{"formula": "ordered NiSe1.5S0.5", "sg": "C2/m, #12", "case": "biaxially strained by +0.75% in the (010) plane", "xc": "r2SCAN+D3(BJ)", "first-shell Ni bond distance (max.) [Å]": 2.401, "out-of-plane strain ε_⊥ for the (010) orientation [%]": -0.392}
{"formula": "LaNiSn2", "sg": "Cmcm", "xc": "r²SCAN", "first-shell Ni bond distance (max.) [Å]": 2.584}
{"formula": "Pt7Ni5", "sg": "Pmm2, #25", "case": "biaxially strained by -1% in the (010) plane", "xc": "PBEsol", "first-shell Ni bond distance (max.) [Å]": 2.896, "out-of-plane strain ε_⊥ for the (010) orientation [%]": 1.086}
{"formula": "C8H5NiS5", "sg": "P21", "case": "at 6 GPa", "xc": "r2SCAN+D3(BJ)", "first-shell Ni bond distance (max.) [Å]": 2.110, "(V − V_0)/V_0 [%]": -19.74}
{"formula": "Ru3Ni", "sg": "Pmm2", "case": "+1.5% biaxial strain in the (001) plane", "xc": "r²SCAN", "first-shell Ni bond distance (max.) [Å]": 2.735, "out-of-plane strain ε_⊥ for the (001) orientation [%]": -1.114}
{"formula": "D0a NbNi3", "xc": "r²SCAN", "first-shell Ni bond distance (max.) [Å]": 2.688}
{"formula": "MnFe3Pd3Ni", "sg": "Pmm2", "case": "+2.4% biaxial strain in the (001) plane", "xc": "r²SCAN", "first-shell Ni bond distance (max.) [Å]": 2.789, "out-of-plane strain ε_⊥ for the (001) orientation [%]": -1.621}
{"formula": "Co3Ni7", "sg": "Amm2", "xc": "PBEsol", "first-shell Ni bond distance (max.) [Å]": 2.470}
{"formula": "HfCoNiSi2", "sg": "Cccm, #66", "xc": "r²SCAN", "first-shell Ni bond distance (max.) [Å]": 2.246}
{"formula": "Mn5FePt2Ni8", "sg": "P-1, #2", "case": "biaxially strained by -1% in the (001) plane", "xc": "PBEsol", "first-shell Ni bond distance (max.) [Å]": 2.668, "out-of-plane strain ε_⊥ for the (001) orientation [%]": 1.008}
{"formula": "NbNi", "sg": "Pmma, #51", "case": "uniaxially strained by +2.4% along [001]", "xc": "r²SCAN", "first-shell Ni bond distance (max.) [Å]": 2.923, "mean ε_trans [%]": -0.770}
{"formula": "ordered Mo0.5W2.5Ir2Ni", "sg": "Cm, #8", "case": "biaxially strained by +2.4% in the (001) plane", "xc": "r²SCAN", "first-shell Ni bond distance (max.) [Å]": 2.820, "out-of-plane strain ε_⊥ for the (001) orientation [%]": -2.443}
{"formula": "Co4NiPt4Cu", "sg": "Cm", "case": "at 6 GPa", "xc": "PBEsol", "first-shell Ni bond distance (max.) [Å]": 2.749, "(V − V_0)/V_0 [%]": -2.331}
{"formula": "orthorhombic nickel germanide", "case": "biaxially strained by +1% in the (001) plane", "xc": "r²SCAN", "first-shell Ni bond distance (max.) [Å]": 2.800, "out-of-plane strain ε_⊥ for the (001) orientation [%]": -1.014}
{"formula": "NiSe2", "sg": "C2/m", "case": "+2.4% biaxial strain in the (001) plane", "xc": "r²SCAN", "first-shell Ni bond distance (max.) [Å]": 2.564, "out-of-plane strain ε_⊥ for the (001) orientation [%]": -2.338}
{"formula": "MnNi2", "sg": "P21/m, #11", "case": "uniaxially strained by -3% along [100]", "xc": "PBEsol", "first-shell Ni bond distance (max.) [Å]": 2.502, "mean ε_trans [%]": 0.757}
{"formula": "NbFeIrNi", "sg": "Pmmm, #47", "case": "biaxially strained by -3% in the (001) plane", "xc": "PBEsol", "first-shell Ni bond distance (max.) [Å]": 2.652, "out-of-plane strain ε_⊥ for the (001) orientation [%]": 2.865}
{"formula": "Nb2NiBi", "sg": "P21/m", "case": "+0.5% biaxial strain in the (010) plane", "xc": "r²SCAN", "first-shell Ni bond distance (max.) [Å]": 2.646, "out-of-plane strain ε_⊥ for the (010) orientation [%]": -0.578}
{"formula": "Zr3NiGe2Si2", "sg": "Pmm2, #25", "case": "under an applied pressure of 15 GPa", "xc": "r²SCAN", "first-shell Ni bond distance (max.) [Å]": 2.453, "(V − V_0)/V_0 [%]": -9.473}
{"formula": "Ru2IrCo3Ni2", "sg": "Pmmm", "case": "+0.75% biaxial strain in the (001) plane", "xc": "PBEsol", "first-shell Ni bond distance (max.) [Å]": 2.584, "out-of-plane strain ε_⊥ for the (001) orientation [%]": -0.761}
{"formula": "NiAg8In5", "sg": "Amm2, #38", "case": "biaxially strained by -0.5% in the (001) plane", "xc": "r²SCAN", "first-shell Ni bond distance (max.) [Å]": 3.094, "out-of-plane strain ε_⊥ for the (001) orientation [%]": 0.572}
{"formula": "Mg2Ni10As3P", "sg": "C2", "case": "-1.5% biaxial strain in the (010) plane", "xc": "r²SCAN", "first-shell Ni bond distance (max.) [Å]": 2.792, "out-of-plane strain ε_⊥ for the (010) orientation [%]": 1.952}
{"formula": "Nb6Cr5Ni", "sg": "Immm, #71", "xc": "r²SCAN", "first-shell Ni bond distance (max.) [Å]": 2.693}
{"formula": "PtCo2PdNi4", "sg": "Pmmm, #47", "case": "uniaxially strained by -0.5% along [100]", "xc": "PBEsol", "first-shell Ni bond distance (max.) [Å]": 2.553, "mean ε_trans [%]": 0.192}
{"formula": "Ti2Ni3", "sg": "Cmcm, #63", "case": "uniaxially strained by +3% along [100]", "xc": "r²SCAN", "first-shell Ni bond distance (max.) [Å]": 2.844, "mean ε_trans [%]": -0.862}
{"formula": "ScNiAl2", "sg": "Cmcm, #63", "case": "uniaxially strained by +2.4% along [100]", "xc": "r²SCAN", "first-shell Ni bond distance (max.) [Å]": 2.956, "mean ε_trans [%]": -0.769}
{"formula": "NiPt3Te4", "sg": "Fmmm", "case": "+2% biaxial strain in the (001) plane", "xc": "r²SCAN", "first-shell Ni bond distance (max.) [Å]": 2.521, "out-of-plane strain ε_⊥ for the (001) orientation [%]": -1.597}
{"formula": "IrCo3Ni", "sg": "Imm2", "case": "-2% biaxial strain in the (010) plane", "xc": "PBEsol", "first-shell Ni bond distance (max.) [Å]": 2.503, "out-of-plane strain ε_⊥ for the (010) orientation [%]": 2.169}
{"formula": "MnNiSeS", "sg": "Pmm2, #25", "case": "uniaxially strained by +1% along [010]", "xc": "r2SCAN+rVV10", "first-shell Ni bond distance (max.) [Å]": 2.561, "mean ε_trans [%]": -0.345}
{"formula": "Ni5Ge", "sg": "C2/m, #12", "case": "biaxially strained by +1% in the (100) plane", "xc": "r²SCAN", "first-shell Ni bond distance (max.) [Å]": 2.540, "out-of-plane strain ε_⊥ for the (100) orientation [%]": -0.825}
{"formula": "Ni3AgSn2Sb", "sg": "Cm, #8", "case": "under an applied pressure of 16 GPa", "xc": "r²SCAN", "first-shell Ni bond distance (max.) [Å]": 2.719, "(V − V_0)/V_0 [%]": -10.51}
{"formula": "BaNiO2", "sg": "Cmcm", "case": "+2.4% biaxial strain in the (100) plane", "xc": "HSE06", "first-shell Ni bond distance (max.) [Å]": 1.883, "out-of-plane strain ε_⊥ for the (100) orientation [%]": -1.095}